Computed values

## MoAlB4 in Immm, F_B center, 1 in every 16 substituted
HSE06 results
density of states within about 0.4 eV of the Fermi energy: 0.184 states/eV per atom

## Zr5N2 in P-1
optB86b-vdW results
density of states within about 0.4 eV of the Fermi energy: 0.722 states/eV per atom

## Cs4IrRhBr10 in I4/mmm
BEEF-vdW results
density of states within about 0.4 eV of the Fermi energy: 0.755 states/eV per atom
spin polarisation of the electronic states near the Fermi level: -19.20 %
largest atomic spin magnetic moment: 0.400 Bohr magnetons

## HfTa5C5 in C2/m, B_i× center, simulation box of 33 atoms
BEEF-vdW results
density of states within about 0.4 eV of the Fermi energy: 0.301 states/eV per atom

## Ge18S18AsSe17, 2D sheet
PBEsol results
density of states within about 0.4 eV of the Fermi energy: 0.255 states/eV per atom

## HfRh2Zn in P4/mmm, v_Rh× center, simulation box of 32 atoms
r2SCAN results
density of states within about 0.4 eV of the Fermi energy: 0.307 states/eV per atom

## CsCl-type IrAl, Mg_Al center, 1 in every 16 substituted
HSE06 results
density of states within about 0.4 eV of the Fermi energy: 0.111 states/eV per atom

## Cr3N in P312, v_Cr× center, simulation box of 24 atoms
rev-vdW-DF2 results
density of states within about 0.4 eV of the Fermi energy: 1.011 states/eV per atom

## VIr3 in Pm-3m, Zr_V center, with 12.5% zirconium
BEEF-vdW results
density of states within about 0.4 eV of the Fermi energy: 0.659 states/eV per atom

## Au9CuIn2 in P4/mmm
HSE06 results
density of states within about 0.4 eV of the Fermi energy: 0.265 states/eV per atom

## GaAl3N2As2 in Pm, v_N× center (next to 4 Al), simulation box of 32 atoms
HSE06 results
density of states within about 0.4 eV of the Fermi energy: 0.091 states/eV per atom

## Ti4ZnInN2 in P-6m2, neutral In vacancy, 32-atom cell
r2SCAN results
density of states within about 0.4 eV of the Fermi energy: 0.548 states/eV per atom

## Pt12PdIn3 in P4/mmm, v_In× center (site 1 of 2), simulation box of 32 atoms
r2SCAN+SOC results
density of states within about 0.4 eV of the Fermi energy: 0.872 states/eV per atom

## SrLa3Zn2 in P4/mmm
r2SCAN results
density of states within about 0.4 eV of the Fermi energy: 1.088 states/eV per atom

## Nb3Au in Pm-3n, Ir_Nb center, 1 in every 24 substituted
r2SCAN+SOC results
density of states within about 0.4 eV of the Fermi energy: 1.049 states/eV per atom

## Sc3Zn4SnSi in P-6
PBEsol+SOC results
density of states within about 0.4 eV of the Fermi energy: 0.412 states/eV per atom